When Si–Si bond rupture in aqueous medium with HF2⁻ as the etching species (silicon represented by the cluster SiH(SiH3)2–SiH3) (1 extra explicit H2O, 1 M etchant, associative mechanism) is calculated with ωB97M-V/C-PCM//B3LYP-D4 (remark: this method missed its lab check; with so few waters the separated reactants lie too high, so the etchant seems too reactive), the Gibbs free energy of association of the separated reactants into the reactant complex at 25 °C is 37.2 kJ/mol, the ΔG of TS1 for Si-F bond formation at 25 °C with respect to the separate reactants is 66.9 kJ/mol, the Gibbs free energy of the first intermediate (adduct) relative to the separated reactants at 25 °C is 62.1 kJ/mol, the relative Gibbs energy ΔG of INT2 (bond cleaved, incoming group bound to the central atom, 25 °C, separated reactants as zero) is 102.6 kJ/mol and the Gibbs free energy of the product complex relative to the separated reactants at 25 °C is -51.5 kJ/mol.
We ran PBEsol on HSE06 geometries on a nearest-neighbor Fe_Ga–C_O pair in monoclinic gallium oxide (charge +1, spin 2, on the Ga site with 6 O at a mean 2.00 Å and the O site with 3 Ga at a mean 1.87 Å, about Cs symmetry, nucleus: O with 2 Ga at 1.84 to 1.95 Å and 1 Fe at 1.93 Å, 1.93 Å from the atom with the most spin, mean of 2 alike) (remark: may be spin-contaminated) and found that its isotropic hyperfine parameter a for ¹⁷O is -15.6 MHz, its anisotropic part b of the ¹⁷O hyperfine interaction (A∥ = a_iso + 2b) is 2.21 MHz, its ¹⁷O nuclear quadrupole coupling e²Qq/h is 3.86 MHz and its ∫(ρ↑ − ρ↓) dV over the atom's Voronoi cell is 0.163 electrons.